Calculated properties

Task: estimate the harmonic transition-state theory on RPBE//rev-vdW-DF2 result for the decomposition of adsorbed SiIOCH(CH2N(CH3)2)(CH3) to adsorbed SiOCH(CH2N(CH3)2)(CH3) and an adsorbed iodine atom on the silicon-terminated (111) surface of NiSi2 (remark: close to its periodic image, so may depend on the cell's size).
Answer: log10 k_fwd (s⁻¹) at 200 °C 12.5, log10 k_fwd (s⁻¹) at 300 °C 12.5, log10 k_fwd (s⁻¹) at 400 °C 12.5 and base-10 logarithm of the per-site reverse rate constant in s⁻¹ at 300 °C and unit coverages 11.4

Task: estimate the r2SCAN+rVV10 result for one Ar atom in compacted SiO2 glass (most stable site in a single supercell, center 2.76 Å from the nearest unperturbed host atom, shortest guest–host distance d(Ar–O) = 2.88 Å, static) (remark: the glass is a bond-switching model).
Answer: Bader charge on Ar 0.00 e, maximum atomic displacement of the glass 0.19 angstrom and deformation energy of the glass 0.07 eV

Task: estimate the rev-vdW-DF2 result for the reaction Ta(HN(CH3)2)(NH2)* → Ta(NH2)* + HN(CH3)2* on N-terminated ε-TaN(10-11) (remark: this method puts whole depositions too far uphill).
Answer: ΔE_rxn (species adsorbed separately) -0.23 eV

Q: What does LAK + Landauer transport give for the Σ9 (5 5 11)/(1 1 13) asymmetrical [1-10] tilt grain boundary in fcc aluminum (remark: the same calculation in r2SCAN missed its lab check; may depend on the cell's size)?
A: The area-specific resistance is 0.336 fΩ m², the average reflection probability R for electrons incident from the (5 5 11) grain is 31.5 %, the average reflection probability R for electrons incident from the (1 1 13) grain is 33.0 % and the Landauer–Büttiker conductance per unit area is 0.9600 ×10¹⁵ S/m².

Task: estimate the HSE06-D3(BJ)//r2SCAN+rVV10 with a ωB97M-V cluster correction result for the reaction Si2H6(g) → SiH3* + SiH3* (dissociative adsorption) at the two atoms of one dimer (bare Si and bare Si) on otherwise H-terminated Si(001)-(2×1) (in-plane supercell area 2.36 nm²) (remark: r2SCAN+rVV10 missed its lab check on barriers).
Answer: activation barrier from the adsorbed state 0.77 eV, apparent activation energy (TS relative to the separated reactants) 0.21 eV, reverse barrier 3.00 eV and Ea,overall (largest energy increase from any state to a later one) 0.77 eV

Task: estimate the r2SCAN result for yttrium gold silicide (YAu2Si2) in I4/mmm, tetragonal (after r2SCAN structural relaxation).
Answer: ballistic conductance per unit area across the (001) plane 0.439 ×10¹⁵ S/m², ballistic conductance per unit area across the (100) plane 0.422 ×10¹⁵ S/m², ballistic conductance per unit area across the (110) plane 0.414 ×10¹⁵ S/m², ballistic conductance per unit area across the (101) plane 0.433 ×10¹⁵ S/m² and ballistic conductance per unit area across the (111) plane 0.421 ×10¹⁵ S/m²

Task: estimate the HSE06 on r2SCAN+rVV10 geometries result for layered-hexagonal GaN with zero layer buckling imposed (εxx = εyy = -2% referred to the wurtzite phase's (0001) plane) (remark: this method missed its lab check).
Answer: calculated band gap Eg 3.77 eV

Task: estimate the transition-state theory on ωB97M-V//r2SCAN+rVV10 result for the reaction O-H* + AlMe3 → O-AlMe2* + CH4 (AlMe3 = trimethylaluminium) at a full inhibitor layer of acetic acid (bound by AcOH + OH* → C2H3O2* + H2O; 5.4 per nm²), less one molecule per cell, on amorphous Al2O3 with 7.2 OH per nm² (1.11 nm² cell, gas at 10 Pa) (remark: not checked against measurements; an unconfirmed saddle; one patch of a glass that a learned potential made; the reference layer relaxed to a lower form; the slab has a lower form; with estimated vibrations).
Answer: Arrhenius activation energy referenced to the adsorbed state at 250 °C 1.28 eV, decadic logarithm of the rate coefficient in s⁻¹ for reaction out of the adsorbed state at 250 °C 0.7, base-10 logarithm of the reverse rate coefficient in s⁻¹ at 250 °C -7.6 and log10 of the reaction probability at 250 °C -4.1

Q: What does r2SCAN give for rock salt Al0.75Sc0.25N with Si on 12.5% of the cation sites and compensating vacancies on 4.17% of the cation sites (stress-free, one quasi-random Al28Sc12Si6N48 cell) (remark: the same calculation in r2SCAN+rVV10 missed its lab check)?
A: The E − Ewz is 240.5 meV per formula unit.

Task: estimate the spin-polarized r2SCAN+rVV10 on geometries relaxed without spin result for a shorted SrRuO3(001)/BaTiO3(001)/SrRuO3(001) MFM stack (tetragonal P4mm ferroelectric, SrO electrode termination) (single-domain TiO2-terminated slab at -0.6% biaxial misfit strain, 17 cation layers thick, cubic perovskite SrRuO3 constrained to the slab's in-plane lattice, abrupt contacts) (remark: the same calculation in r2SCAN+rVV10 missed its lab check; sensitive to spin; includes any change in the interface's bonding).
Answer: ferroelectric modulation of the electron barrier height (polarisation away from minus towards the electrode) 0.87 eV

Task: estimate the rev-vdW-DF2 result for the reaction RhCp(CO)2* → RhCp(CO)* + CO* on Si-terminated MnP-type RhSi(011) (axes b < a < c) (remark: this method puts whole depositions too far uphill).
Answer: ΔE_rxn (species adsorbed separately) -0.68 eV

Q: What does CCSD(T)//ωB97X-D3(BJ) give for cleavage of the PHCl–H bond in gas-phase PH2Cl (remark: not checked against measurements)?
A: The bond dissociation energy at 0 K is 3.26 eV.

Task: estimate the r2SCAN+rVV10 result for the reaction MoCp2H2 → MoH2(C5H5)* + C5H5* (MoCp2H2 = bis(cyclopentadienyl)dihydridomolybdenum) on bare TiN(100) (1.16 nm² cell) (remark: crowded by its periodic images).
Answer: Bader atomic charge of the Ti atom taking part in the reaction, at the transition state 1.87 e, Bader atomic charge of the N atom taking part in the reaction, at the transition state -1.75 e and Bader atomic charge of the Mo atom taking part in the reaction, at the transition state 1.13 e

Q: What does r2SCAN + defect scattering theory give for nickel at the titanium position in titanium silicide (TiSi2) in Fddd, orthorhombic (a shortest, b intermediate, c longest) (remark: not checked against measurements)?
A: The average residual resistivity per at.% over crystal directions, dilute limit is 40.7 μΩ cm per at.%, the specific residual resistivity along the a axis (dilute limit) is 37.1 μΩ cm per at.%, the b-axis residual resistivity per atomic percent in the dilute limit is 39.5 μΩ cm per at.% and the out-of-plane (c-axis) residual resistivity per at.%, dilute limit is 45.4 μΩ cm per at.%.

Task: estimate the ωB97M-V/SMD//B3LYP-D4 with no outer waters result for the aqueous conversion of [Ge(C6H4O7)(OH)2(H2O)]²⁻ (octahedral, singlet, ligand bound by 1 alcohol O and 2 carboxyl O) to [Ge(C6H5O7)(OH)3]²⁻ (octahedral, singlet, ligand bound by 1 alcohol O and 2 carboxyl O, protonated at carboxyl O) (balanced by liquid water; ligand, in any protonation state: citrate) (remark: not checked against measurements).
Answer: standard Gibbs energy change at 25 °C -11.9 kJ/mol

Q: What does CCSD(T) with measured sublimation enthalpies give for the reaction Ru(CH2CHCHCH2)(PhEt)(g) + 4 NH3(g) → Ru(s) + PhEt(g) + 4 HCN(g) + 7 H2(g) (PhEt: ethylbenzene)?
A: The change in enthalpy on reaction, ΔH, at 298 K is 5.65 eV.